* monoclinic Ag2Na2Se4Th [C2/m, #12], (001) facet, 6.9 Å film: HSE06 calculated min. direct gap 2.118 eV
* monoclinic Se8SnV2Zr [C2, #5], ultrathin sheet, 2 layers: LDA magnetization M 0.12 Bohr magnetons per atom
* monoclinic Bi6LaY5 [C2/m, #12], tellurium-on-bismuth substitution (site 2 of 2), 1 in 18: r2SCAN (remark: doubtful) density of states N(E) averaged over approximately E_F ± 0.4 eV 0.165 states/eV per atom
* SrSbAsO6 [P312]: PBEsol+D3(BJ) (remark: doubtful: it includes the strain energy of another functional's geometry) formation energy -1.99 eV per atom
* orthorhombic Ag2AuPt [Pmm2, #25], (110) facet, 9.2 Å film: PBEsol (remark: doubtful: the k-mesh, or the interpolation on it, may be too coarse) work function 5.09 eV
* MgCoCrS4 [Imma], neutral S vacancy (next to 2 Co, 1 Cr and 1 Mg), 28-atom cell, from the pure elements: r2SCAN (remark: doubtful: it includes the strain energy of another functional's geometry) energy of formation 3.15 eV
* tetragonal Ga2LaRu2 [I4/mmm, #139], platinum-on-ruthenium substitution, 1 in 10: r2SCAN+D3(BJ)-ATM ΔE_sub -1.94 eV
* hexagonal Pt2Te [P63/mmc, #194], (0001) facet, 17.4 Å film: HISS density of states N(E) averaged over approximately E_F ± 0.2 eV 0.240 states/eV per atom
* LaPd2Au [Pmma], (001) surface, 20.5 Å film: HSE06 density of states N(E) averaged over approximately E_F ± 0.2 eV 0.292 states/eV per atom
* monoclinic Ag6Au3Cu [C2, #5]: PBEsol Au2Ag3–Cu2Ag3 mixing energy (Immm endmembers as reference) 2.925 meV atom⁻¹
* cubic OSn2Ti6 [Fm-3m, #225]: HSE06 (remark: doubtful: it includes the strain energy of another functional's geometry) formation energy -0.81 eV per atom
* monoclinic Ag2FeO4Zn [P2/m, #10], neutral iron-on-silver antisite defect (site 2 of 2), 32-atom cell: r2SCAN density of states N(E) averaged over approximately E_F ± 0.4 eV 0.212 states/eV per atom, spin polarisation near the Fermi level 26.59 %, total magnetization of the cell 21 Bohr magnetons, maximum local spin moment 3.518 Bohr magnetons
* tetragonal Ba3In8La2Sr3 [I4/mmm, #139]: PBEsol density of states N(E) averaged over approximately E_F ± 0.4 eV 0.689 states/eV per atom, modulus of rigidity (Hill average) 18.13 GPa, Young's modulus E in the Hill approximation 46.06 GPa, maximum phonon frequency at Γ (simulation cell) 131.8 cm⁻¹, Poisson's ratio (Voigt–Reuss–Hill average) 0.271, longitudinal wave speed c_L in a polycrystal 3.133 km s⁻¹
* Ga3Al3Sb2PAs3 [Cm]: PBEsol (remark: doubtful) static dielectric constant ε_0 14.2
* orthorhombic CdMgO2 [Pmmn, #59], neutral vacancy on the oxygen sublattice (next to 2 Cd and 4 Mg), 32-atom cell: HSE06 mean outward NN displacement Δr around the defect 0.007 angstrom, greatest distance moved by any host atom 0.307 angstrom
* monoclinic As2BIn3Sb2 [Cm, #8], (010) facet, 10.5 Å film: r2SCAN mean nearest-neighbor separation 2.399 angstrom, slab thickness between the outermost nuclei 9.128 angstrom, shortest nearest-neighbor distance 2.009 angstrom